Calculated properties

Within LDA, GeSb₂SeTe₃ (space group R3m, No. 160) is found to have a lowest optical phonon frequency at Γ (imaginary shown as negative) of 44.43 cm⁻¹. Within HSE06@PBE, a sheet of GeSi3H is found to have an electron affinity (EA) of 3.59 eV. α-CsHF2 (space group I4/mcm) was studied in HSE06@PBE, where its theoretical direct gap E_g,dir equals 8.748 eV. An atomically thin sheet of TiZrPTe₂ (space group C2/m, No. 12) (1 ML) was studied in optB88-vdW, where its density of states within about 0.2 eV of the Fermi energy equals 0.471 states/eV per atom.